* Ti2GaN (P63/mmc): DFT (r2SCAN) interband ε2 (0.5 eV) 29, interband ε2 (0.75 eV) 33, interband ε2 (1 eV) 33, interband ε2 (1.25 eV) 25, interband ε2 (1.5 eV) 24, interband ε2 (2 eV) 22
* GaFeCo2 (P4/mmm): DFT (r2SCAN) (remark: metallic, and in good metals electrons carry most of the heat) electronic thermal conductivity by Wiedemann Franz at 300 K (PBEsol) 67 W/(m K), bulk over shear modulus 1.95, longitudinal sound speed 6.15 km/s, transverse sound speed 3.39 km/s, mean sound speed 3.78 km/s, Debye temperature 499 K, minimum lattice thermal conductivity 1.4 W/(m K)
* YbPo (Fm-3m): hybrid DFT (HSE06) theoretical band gap 1.13 eV
* β-SnLi: DFT (r2SCAN) energy of formation -0.33 eV/atom; vs measured: SnLi (ζ): formation enthalpy -70.2 kJ/mol
* AcCe2K3S6 (C2/m): r²SCAN+rVV10 largest spin moment within a sphere 1.00 μB
* PdZr3S6 (R-3): DFT (r2SCAN) elastic constant (C11) 138 GPa, elastic constant (C12) 32.8 GPa, elastic constant (C13) 32.0 GPa, elastic constant (C33) 89.7 GPa, elastic constant (C44) 10.4 GPa, elastic constant (C14) 0.5 GPa
* RuTl2OF5 (I4mm): DFT (r2SCAN) sizes of spin moments (with spin-orbit coupling, Ru) 1.32 μB, sizes of spin moments (with spin-orbit coupling, O) 0.49 μB
* TaKBr3Cl3 (R3m): r²SCAN+rVV10 band centre from the valence band top (filled shells, Cl 3p) -2.45 eV